Calculated properties

crystal; case; theory; remark; thermochemical threshold Eth(0 K) [eV]
gas-phase dissociative ionization e⁻ + As(NEt2)2(OH) → As(NEt2)2 + OH⁺ + 2 e⁻; -; B2GP-PLYP-D3(BJ)//ωB97X-D3(BJ); not checked against measurements; 16.52
gas-phase dissociative electron attachment e⁻ + TiCl3(dmp) → TiCl2(dmp)⁻ + Cl; dmp: 3-dimethylaminopropyl; r2SCAN-D4//ωB97X-D3(BJ); not checked against measurements; 3.32
gas-phase ion-pair formation e⁻ + Ti(NMe2)2 → Ti(NMe2)⁻ + NMe2⁺ (rearranged) + e⁻; -; B2GP-PLYP-D3(BJ)//ωB97X-D3(BJ); not checked against measurements; 8.67
the gas-phase dissociative electron attachment e⁻ + SbH2(NHtBu) → SbH(NHtBu)⁻ + H; -; PBE0-D3(BJ)//ωB97X-D3(BJ); not checked against measurements; 1.49
gas-phase dissociative electron attachment e⁻ + SiCl3(OtBu) → SiCl2(OtBu) + Cl⁻; -; CCSD(T)//ωB97X-D3(BJ); not checked against measurements; 1.29
DD process e⁻ + W(CO)5(THF) → W(CO)5⁻ + THF⁺ + e⁻ in the gas phase; thf: tetrahydrofuran; ωB97M-V//ωB97X-D3(BJ); not checked against measurements; 8.42
gas-phase dissociative electron attachment e⁻ + Si(nPr)(OMe)3 → Si(OMe)3 + nPr⁻; -; CCSD(T)//ωB97X-D3(BJ); not checked against measurements; 4.06
ionizing collision of an electron with a free SeCl(NiPr2) molecule producing Se(NiPr2) + Cl⁺ + 2e; -; PBE0-D3(BJ)//ωB97X-D3(BJ); not checked against measurements; 15.51
gas-phase ion-pair formation e⁻ + SbCl2(OtBu) → SbCl(OtBu)⁺ + Cl⁻ + e⁻; -; CCSD(T)//ωB97X-D3(BJ); not checked against measurements; 7.30
gas-phase dissociative electron attachment e⁻ + Sb(tBu)Cl2 → Sb(tBu)Cl⁻ + Cl; -; PBE0-D3(BJ)//ωB97X-D3(BJ); not checked against measurements; 2.08
gas-phase dissociative electron attachment e⁻ + CoCp(NCMe) → CoCp⁻ + MeCN; NCMe: acetonitrile; ωB97M-V//ωB97X-D3(BJ); "not checked against measurements; a ground state's spin is unsure; a structure keeps a stray imaginary mode"; 0.71
gas-phase dissociative electron attachment e⁻ + B(CH2Ph)Cl2 → B(CH2Ph)Cl⁻ + Cl; -; CCSD(T)//ωB97X-D3(BJ); not checked against measurements; 4.27